r2SCAN run on monoclinic IGZO (space group P2/m), vacant O site complexed with Al on the Zn site, cation-ordered structure, O site coordinated by 2 Ga + 2 Zn, average distance 2.03 Å, total magnetic moment 1 μB for q = +2 and 0 μB for q = +1, metastable configuration for q = +2 (remark: one charge is never the lowest (negative U); the pair isn't bound at some charges) finished: mass-weighted structural difference ΔQ = (Σ mi ΔR_i²)^½ between charge states +2 and +1 = 4.86 amu^½ Å, largest atomic displacement between the +2 and +1 charge states = 0.27 angstrom
LAK + Boltzmann transport with a constant mean free path run on tetragonal SrNi2Sb2 (space group I4/mmm), r2SCAN lattice parameters and atomic positions (remark: the same calculation in r2SCAN missed its lab check) finished: 1/(e·abs(mean RH)) at 295 K = 4.62 ×10²² cm⁻³, ratio of Hall mobility to mean free path (in nm) at 295 K = 0.936 cm2/V·s
LDA on r2SCAN geometries run on GaN (space group P63mc), slip by 1/3[1-100] on (0001), in the glide set, with 10×10²⁰ free electrons per cm³ (remark: not checked against measurements) finished: unstable stacking energy, atoms relaxed only perpendicular to the fault plane = 1916 mJ/m², γ-surface energy at the full slip vector, atoms relaxed only perpendicular to the slip plane = 23.7 mJ/m²
rev-vdW-DF2 run on detachment of a ligand from Rh(acac)3* to form Rh(acac)2* and acac* on the (111) facet of rhodium, acac: acetylacetonate (remark: this method missed its lab check; only an estimate, as no saddle converged) finished: ETS − EIS, with the adsorbed reactant as initial state = 0.82 eV, transition-state energy relative to the gas-phase reactant = -1.62 eV
r2SCAN run on amorphous multicomponent oxide with In, Ga and Zn cations in a mole ratio of 4:1:1, In atom (bonded to 5 O at 2.04 to 2.33 Å), defect-free quenched configuration #2 (remark: such values missed their lab check, which had only other elements; a learned potential made the glass) finished: C_Q(¹¹⁵In) = 109 MHz, asymmetry parameter of the nuclear quadrupole interaction = 0.73
DD-RSH-CAM run on tellurium-I, W interstitial (remark: a lower state may be missing; a charge may not be stable; a further charge may be stable; this method missed its lab check) finished: most positive thermodynamically stable charge state = 3 e
LAK run on cubic Li2MgIn (space group Fm-3m) (remark: not checked against measurements) finished: areal ballistic conductance for transport normal to the (001) plane = 0.619 ×10¹⁵ S/m², areal ballistic conductance for transport normal to the (110) plane = 0.642 ×10¹⁵ S/m², areal ballistic conductance for transport normal to the (111) plane = 0.668 ×10¹⁵ S/m², orientation-averaged ballistic conductance per unit area = 0.645 ×10¹⁵ S/m²
r2SCAN+rVV10//rev-vdW-DF2 run on an adlayer of CN on Si-terminated Mo5Si3(110), 1.01 nm² cell (remark: not checked against measurements; the surface itself rearranges; at best metastable in rev-vdW-DF2; may be far too high, as forms that rebuild the surface were set aside) finished: adlayer formation energy per adsorbate at 13.9 nm⁻², from CH4(g), NH3(g) and H2(g) = 3.41 eV, adlayer formation energy per adsorbate at 14.9 nm⁻², from CH4(g), NH3(g) and H2(g) = 3.63 eV
transition-state theory on ωB97M-V//r2SCAN+rVV10 run on amorphous Ta2O5 with 4.7 OH per nm², HfCl4 adsorbed on a full inhibitor layer of butanethiol (bound by BuSH + OH* → C4H9S* + H2O; 3.1 per nm²), 1.27 nm² cell, gas at 10 Pa (remark: not checked against measurements; one patch of a glass that a learned potential made; the slab has a lower form; with estimated vibrations) finished: log10 θeq of the intact molecule at 250 °C, neglecting reactions = 0.0
ωB97X-D3(BJ) run on TS for the homogeneous vapor-phase exchange of ligands that converts Hf(CH3O)4 and Si2H6 into HfH(CH3O)3 and CH3OSiH2SiH3, singlet pathway finished: Hf-O distance (breaking bond) = 2.13 angstrom, Mayer bond order (MBO) of the Hf–O bond being broken = 0.48, Si-H distance (breaking bond) = 1.63 angstrom, Mayer bond order (MBO) of the Si–H bond being broken = 0.60, incipient Hf–H bond distance = 2.05 angstrom, Mayer bond order of the incipient Hf···H bond = 0.32
ωB97M-V//r2SCAN+rVV10 run on OH-terminated amorphous SiO2 (4.1 OH nm⁻²), reaction O-H* + Mo(C6H6)2 → O-Mo(C6H6)(C6H6·H)* at a full inhibitor layer of (dimethylamino)trimethylsilane (bound by SiMe3(NMe2) + H* → SiC3H9* + C2H7N; 2.8 per nm²), less one molecule per cell,, 1.45 nm² periodic slab model (remark: not checked against measurements; one patch of a glass that a learned potential made; the slab has a lower form) finished: surface reaction barrier starting from the adsorbed state = 2.60 eV
r2SCAN+rVV10 run on bare wurtzite ZnO(10-10), reaction Zn* + 2 HCl(g) + 2 PMe3(g) → Zn vacancy holding 2 H + ZnCl2(PMe3)2(g) at a top Zn atom (originally bonded to 3 O), 1.34 nm² cell (remark: not checked against measurements) finished: overall reaction energy per atom removed = -3.38 eV